First-principles data

At the rev-vdW-DF2//r2SCAN+rVV10 level, AlMe2Cl adsorbed on bare amorphous InGaZnO4 (coverage 0.86 per nm², reacted: split into AlCH3Cl (on O) and CH3 (on O), 1 Al-C bond opened) (remark: not checked against measurements; one small patch, and a learned potential made the glass; counts from the monomer, though the vapour can be largely dimers; other products may be lower) shows a reactive chemisorption energy, gas-phase reference (negative = exothermic) of -3.60 eV. According to rev-vdW-DF2, Hf(MeCp)2Me(OMe) adsorbed on Mo(110), with half a layer of O in threefold hollows (2×1) (coverage 0.55 per nm², reacted: split into HfC13H17O (on Mo and O) and CH3 (on Mo), 1 Hf-C bond opened) (remark: not checked against measurements; other products may be lower) has a reactive chemisorption energy, gas-phase reference (negative = exothermic) of -2.09 eV. According to HSE06-D3//r2SCAN+rVV10, acetic acid adsorbed on Si(110), with one H on each top Si atom (coverage 0.80 per nm², reacted: C2H5O2 (with H from the surface, on Si)) (remark: not checked against measurements; other products may be lower) has a reactive chemisorption energy, gas-phase reference (negative = exothermic) of -1.05 eV. At the rev-vdW-DF2//r2SCAN+rVV10 level, O3 adsorbed on the (0001) face of β-Si3N4 carrying 6.0 × 10¹⁴ cm⁻² NH2 and 6.0 × 10¹⁴ cm⁻² NH (coverage 0.67 per nm², reacted: split into O2 (on Si) and NOH2 (with NH2 from the surface, unbound), 1 O-O bond opened) (remark: not checked against measurements; other products may be lower) shows a reactive chemisorption energy, gas-phase reference (negative = exothermic) of -1.44 eV.